Calculations on Br on O's site in monoclinic HfO2 (P21/c) (on the O site with 3 Hf neighbours at a mean 2.08 Å, net spin 0 μB at charge +3 and 1 μB at charge +2) with r²SCAN (remark: it has rearranged away from the named sites; one charge is never the lowest (negative U); the host also self-traps holes; from an extrapolated curve; such barriers missed their lab check, and real ones can be far lower) yield a Marcus barrier for hole capture in charge state +2 of 0.35 eV.

Calculations on the vacancy ($\mathrm{V_{Si}}$) in elemental silicon (Si) (net spin 0 μB at charge 0 and 1 μB at charge -1) with DD-r2SCAN (remark: the spin is unsure; a lower electronic state was found; such barriers missed their lab check, and real ones can be far lower) yield a Marcus barrier height for electron trapping at the defect with charge 0 of 0.09 eV and a Marcus barrier for hole capture in charge state -1 of 0.43 eV.

Calculations on the Ir interstitial ($\mathrm{Ir_{i}}$) in 4H-carborundum (net spin 1 μB at charge +2 and 0 μB at charge +1, in a metastable form at charge +1) with HSE (remark: one charge is never the lowest (negative U); a lower electronic state was found; other motions may carry the capture; such barriers missed their lab check, and real ones can be far lower) yield a Marcus barrier height for electron trapping at the defect with charge +2 of 0.25 eV.

Calculations on an Ag-on-Si substitution ($\mathrm{Ag_{Si}}$) in β-trisilicon tetranitride (net spin 3 μB at charge 0 and 2 μB at charge -1) with HSE (remark: such barriers missed their lab check, and real ones can be far lower) yield a Marcus barrier for hole capture in charge state -1 of 0.05 eV.

Calculations on Mn on Ga's site next to a vacancy of Ga in wurtzite GaN (P63mc) (net spin 1 μB at charge +2 and 2 μB at charge +1) with HSE (remark: the spin is unsure; may be a broken-symmetry spin state; the carrier changes its orbital on the way; such barriers missed their lab check, and real ones can be far lower) yield a Marcus barrier height for electron trapping at the defect with charge +2 of 1.65 eV, a classical thermal barrier for hole capture from the 1D configuration-coordinate model, starting charge state +1 of 0.00 eV and a Marcus barrier for hole capture in charge state +1 of 0.00 eV.

Calculations on the O self-interstitial ($\mathrm{O_{i}}$) in low quartz (silicon(IV) oxide) (net spin 1 μB at charge -1 and 0 μB at charge -2, in a metastable form at charge -2) with DD-r2SCAN (remark: other motions may carry the capture; one vibration describes it poorly; such barriers missed their lab check, and real ones can be far lower) yield a Marcus barrier height for electron trapping at the defect with charge -1 of 0.41 eV.